First-principles data

LAK on r2SCAN geometries predicts that an O atom (bonded to 1 Ga and 2 Zn; 3.39 Å from the defect) at interstitial H (charge -1; as a hydroxyl; nearest metals Zn at 2.2 Å, Zn at 2.5 Å, Ga at 2.5 Å, Ga at 2.7 Å and Ga at 2.7 Å) in a-GaZnO (Ga:Zn = 2:1) (remark: such values missed their lab check; a learned potential made the glass; the structure isn't a minimum in HSE06; metals trap two of the electrons; includes a lasting rearrangement of the glass) has an oxygen-17 quadrupolar coupling C_Q of 5.49 MHz.